Computed values

TaPdZn₂(110) slab [P4/mmm], d_slab = 4.1 Å / PBEsol (remark: doubtful: the k-mesh, or the interpolation on it, may be too coarse) / E_vac − E_F: 4.4 eV
Ru6Pt [C2/m], (100) surface, 13.3 Å film / vdW-DF3-opt2 / E_vac − E_F: 5.0 eV
CaYPt₂(110) slab [P4/mmm], d_slab = 9.8 Å / r2SCAN / E_vac − E_F: 3.1 eV
VCuAl, (001)-oriented slab, thickness ≈ 8 Å, Au substituted for the outermost Cu / WC / E_vac − E_F: 5.0 eV
SrCaGe(101̄0) slab [P6̄2m], d_slab = 20.8 Å / MS0 (remark: doubtful) / E_vac − E_F: 2.1 eV
AuAg₄, (001)-oriented slab, ~10 Å thick ({100} of the parent cubic lattice), outermost Ag replaced by Pd / r2SCAN / E_vac − E_F: 5.1 eV
Zr₆N₂O(001) slab [Pnnm], d_slab = 4.9 Å / vdW-DF2 / E_vac − E_F: 3.6 eV
Mn₂FeCo(100) slab [I4̄m2], d_slab = 3.5 Å / HSE06 / E_vac − E_F: 3.4 eV
BiTeS(110) slab [C2/m], d_slab = 4.1 Å / LDA (remark: doubtful) / E_vac − E_F: 4.4 eV
Ti₂GeN(112̄0) slab [R3̄m], d_slab = 9.0 Å / PBEsol / E_vac − E_F: 3.4 eV
Zr₆Ga₂Al, (101̄0)-oriented slab, thickness ≈ 13 Å, indices referred to the ordered cell, Zn substituted for the outermost Ga / WC / E_vac − E_F: 2.9 eV
Mg₂ScZn(100) slab [I4/mmm], d_slab = 11.3 Å / LDA / E_vac − E_F: 3.8 eV
SrIrIn₂, (001)-oriented slab, thickness ≈ 8 Å, Ga substituted for the outermost In / HSE06 (remark: doubtful: this k-mesh is coarse for a metal) / E_vac − E_F: 3.6 eV
V₁₁Pt(001) slab [Immm], d_slab = 12.4 Å / HSEsol / E_vac − E_F: 4.9 eV
ZrVSe₄ [P2/m], 2D slab, 2-layer stack / LDA / E_vac − E_F: 5.7 eV
MnPtGe(112̄0) slab [P6̄m2], d_slab = 8.5 Å / PBEsol / E_vac − E_F: 4.7 eV
BaSrPt(112̄0) slab [P3m1], d_slab = 11.0 Å / r2SCAN / E_vac − E_F: 2.4 eV
V₃PtN(100) slab [C2/m], d_slab = 17.6 Å / rev-vdW-DF2 / E_vac − E_F: 5.0 eV
HfZrCuSi₄, (001)-oriented slab, thickness ≈ 7 Å, indices referred to the ordered cell, Zn substituted for the outermost Cu / r2SCAN / E_vac − E_F: 4.4 eV
TiMo(010) slab [Pmmn], d_slab = 4.7 Å / WC / E_vac − E_F: 3.0 eV
LaRuSn, (001) film, about 10 Å thick (on the ordered crystal's own axes), with Ce for the outermost La / HSEsol / E_vac − E_F: 2.9 eV
Zr₃TaSe₈, 2D slab / r²SCAN+SOC / E_vac − E_F: 5.1 eV
Mg₅Y(101̄0) slab [R32], d_slab = 8.0 Å / HSE06 / E_vac − E_F: 3.3 eV
Ti₂Ru₃Ni₂Al₃(110) slab [P4mm], d_slab = 8.5 Å / HSE06 / E_vac − E_F: 4.7 eV
La2Cu3Ga6 [P-62m], (10-10) surface, 6.6 Å film / HISS / E_vac − E_F: 3.1 eV
PtPd3 [P-6m2], (11-20) surface, 4.1 Å film / TASK / E_vac − E_F: 4.2 eV
TiV₂Se₆, 2D slab / LDA / E_vac − E_F: 5.3 eV
MnFeSn₄(100) slab [I422], d_slab = 9.7 Å / HISS (remark: doubtful) / E_vac − E_F: 4.3 eV
NiCu(001) slab [C2/m], d_slab = 11.5 Å / r2SCAN (remark: doubtful) / E_vac − E_F: 4.3 eV
YB2C2 [I4/mcm], (101) surface, 6.4 Å film / PBEsol / E_vac − E_F: 3.3 eV
BaAg₂Zn₂(100) slab [I4/mmm], d_slab = 9.4 Å / WC / E_vac − E_F: 2.9 eV
ZrTi₂Sn₂Se₁₀, Ga-for-Sn substitution in a sheet, 1 in every 6 substituted / HSE06 / E_vac − E_F: 6.1 eV